Simulation summary

According to r2SCAN and r2SCAN+rVV10, rhombohedral NdTlSe2 [R-3m, No. 166] has an ion-clamped dielectric constant of 7.49, a lattice contribution to the permittivity ε_latt of 13.5, a RI of 2.74, a Δn of 0.051, a normal-incidence reflectance below the band gap of 0.216 and an optical polarizability of 19.8 Å³ per formula unit. At the HSE06 level, MnSiON [Pca21] shows an ion-clamped dielectric constant of 24.8, a RI of 4.98, a Δn of 3.045, a normal-incidence reflectance below the band gap of 0.443 and an optical polarizability of 9.50 Å³ per formula unit. According to r2SCAN+U and HSE06, FeTi4(PO4)6 [P-1] has an ion-clamped dielectric constant of 3.35, a lattice contribution to the permittivity ε_latt of 8.56, a RI of 1.83, a Δn of 0.022, a normal-incidence reflectance below the band gap of 0.086 and an optical polarizability of 46.2 Å³ per formula unit. At the r2SCAN+U and HSE06 level, monoclinic Ba2CoP2O8 [P21/c, No. 14] (remark: has imaginary modes) shows an ion-clamped dielectric constant of 2.83, a RI of 1.68, a Δn of 0.020, a normal-incidence reflectance below the band gap of 0.065, an optical polarizability of 17.3 Å³ per formula unit and a frequency of the highest polar LO mode of 1167 cm⁻¹. At the HSE06 level, orthorhombic Ga4BaO7 [Pmn21, No. 31] shows an ion-clamped dielectric constant of 3.13, a RI of 1.77, a Δn of 0.013, a normal-incidence reflectance below the band gap of 0.077 and an optical polarizability of 16.9 Å³ per formula unit. According to r²SCAN, trigonal AlBiTeO6 [P312, No. 149] has an ion-clamped dielectric constant of 4.43, a lattice contribution to the permittivity ε_latt of 18.1, a RI of 2.10, a Δn of 0.038, a normal-incidence reflectance below the band gap of 0.126 and an optical polarizability of 14.3 Å³ per formula unit. According to HSE06, BaGa2O4 [Ama2] has an ion-clamped dielectric constant of 3.08, a RI of 1.75, a Δn of 0.023, a normal-incidence reflectance below the band gap of 0.075 and an optical polarizability of 10.8 Å³ per formula unit. At the HSE06 level, rhombohedral BiLaBa2O6 [R-3, No. 148] shows an ion-clamped dielectric constant of 4.17, a RI of 2.04, a Δn of 0.030, a normal-incidence reflectance below the band gap of 0.117 and an optical polarizability of 20.9 Å³ per formula unit. According to HSE06, CsBiNb2O7 [Pmc21] has an ion-clamped dielectric constant of 4.24, a RI of 2.06, a Δn of 0.145, a normal-incidence reflectance below the band gap of 0.120 and an optical polarizability of 21.3 Å³ per formula unit. According to HSE06, rhombohedral ZrCuNS [R-3m, No. 166] has an ion-clamped dielectric constant of 8.45, a RI of 2.91, a Δn of 0.139, a normal-incidence reflectance below the band gap of 0.238 and an optical polarizability of 9.70 Å³ per formula unit. At the r2SCAN and HSE06 level, rhombohedral IrCa3O6 [R-3, No. 148] shows an ion-clamped dielectric constant of 4.31, a lattice contribution to the permittivity ε_latt of 7.69, a RI of 2.08, a Δn of 0.076, a normal-incidence reflectance below the band gap of 0.122 and an optical polarizability of 17.3 Å³ per formula unit. According to r2SCAN and HSE06, Co2MnSe4 [Fd-3m] has an ion-clamped dielectric constant of 11.7, a lattice contribution to the permittivity ε_latt of 0.57, a RI of 3.43, a Δn of 0.000, a normal-incidence reflectance below the band gap of 0.300 and an optical polarizability of 24.6 Å³ per formula unit. At the HSE06 level, SrCaAgSb [F-43m] shows an ion-clamped dielectric constant of 46.5, a RI of 6.82, a Δn of 0.000, a normal-incidence reflectance below the band gap of 0.554 and an optical polarizability of 25.5 Å³ per formula unit. According to HSE06, wurtzite magnesium telluride [P63mc, No. 186] has an ion-clamped dielectric constant of 4.98, a RI of 2.23, a Δn of 0.022, a normal-incidence reflectance below the band gap of 0.145 and an optical polarizability of 9.10 Å³ per formula unit. At the HSE06 level, monoclinic iron orthotantalate [P2/c, No. 13] shows an ion-clamped dielectric constant of 5.21, a RI of 2.28, a Δn of 0.109, a normal-incidence reflectance below the band gap of 0.153 and an optical polarizability of 9.15 Å³ per formula unit. At the HSE06 level, MnPtGeO6 [P-31c] shows an ion-clamped dielectric constant of 7.96, a RI of 2.82, a Δn of 0.010, a normal-incidence reflectance below the band gap of 0.227 and an optical polarizability of 14.6 Å³ per formula unit. At the r2SCAN+U and HSE06 level, monoclinic MgCo2P2O8 [P21/c, No. 14] shows an ion-clamped dielectric constant of 2.69, a lattice contribution to the permittivity ε_latt of 3.22, a RI of 1.64, a Δn of 0.051, a normal-incidence reflectance below the band gap of 0.059 and an optical polarizability of 13.8 Å³ per formula unit. According to r²SCAN, rhombohedral ZnYPO [R-3m, No. 166] has an ion-clamped dielectric constant of 7.65, a lattice contribution to the permittivity ε_latt of 10.1, a RI of 2.77, a Δn of 0.161, a normal-incidence reflectance below the band gap of 0.220 and an optical polarizability of 10.8 Å³ per formula unit. At the r²SCAN level, orthorhombic dicalcium germanate [Fddd, No. 70] shows an ion-clamped dielectric constant of 3.11, a lattice contribution to the permittivity ε_latt of 5.62, a RI of 1.76, a Δn of 0.012, a normal-incidence reflectance below the band gap of 0.076 and an optical polarizability of 9.62 Å³ per formula unit. At the r2SCAN and r2SCAN+rVV10 level, monoclinic CdSbP [C2, No. 5] shows an ion-clamped dielectric constant of 15.7, a lattice contribution to the permittivity ε_latt of 5.72, a RI of 3.96, a Δn of 0.813, a normal-incidence reflectance below the band gap of 0.356 and an optical polarizability of 15.6 Å³ per formula unit. Experiment gives Ca2Fe(PO4)2·4H2O (P-1) a refractive index of 1.613 (anapaite, at 589 nm, single listed index). According to r2SCAN+U and HSE06, anapaite (Ca2Fe(PO4)2·4H2O) has an ion-clamped dielectric constant of 2.61, a lattice contribution to the permittivity ε_latt of 4.24, a RI of 1.62, a Δn of 0.041, a normal-incidence reflectance below the band gap of 0.056 and an optical polarizability of 19.5 Å³ per formula unit. According to HSE06, Ba2CaWO6 [C2/m] has an ion-clamped dielectric constant of 3.97, a RI of 1.99, a Δn of 0.006, a normal-incidence reflectance below the band gap of 0.110 and an optical polarizability of 17.6 Å³ per formula unit. At the r2SCAN and r2SCAN+rVV10 level, monoclinic SnPtSe4 [C2/m, No. 12] shows an ion-clamped dielectric constant of 12.4, a lattice contribution to the permittivity ε_latt of 4.11, a RI of 3.53, a Δn of 0.582, a normal-incidence reflectance below the band gap of 0.311 and an optical polarizability of 27.0 Å³ per formula unit. According to r2SCAN+rVV10 and HSE06, monoclinic C8H10Br2MnN4O2 [C2/c, No. 15] has an ion-clamped dielectric constant of 3.04, a lattice contribution to the permittivity ε_latt of 1.94, a RI of 1.74, a Δn of 0.121, a normal-incidence reflectance below the band gap of 0.073 and an optical polarizability of 29.0 Å³ per formula unit.